First-principles data

fcc Au(100)/α-GaGeTe(0001)
functional: r2SCAN+rVV10
remark: this method failed a lab check: work of separation
work of separation W<sub>sep</sub>: 0.688 J m-2

Fm-3m Li2Te(111) on I4/mmm La2O2Te(103)
functional: r2SCAN+rVV10
work of separation W<sub>sep</sub>: 0.668 J m-2
smallest cross-interface atomic separation: 1.86 Å
interface dipole: -0.181 eV